With r2SCAN+rVV10 with HSE06 band edges, we obtain for Ia-3 Y2O3(110) on Fm-3m PbS(110) a VBO (Y₂O₃ − PbS) of -2.32 eV.

With r2SCAN with hybrid band edges, after melting in r2SCAN, we obtain for the interface between amorphous Si₀.₉Al₀.₁O₁.₉₅ and Si (remark: this method failed its lab check) a CBO (Si₀.₉Al₀.₁O₁.₉₅ − Si) of 3.284 eV and a VBO (Si − Si₀.₉Al₀.₁O₁.₉₅) of 4.917 eV.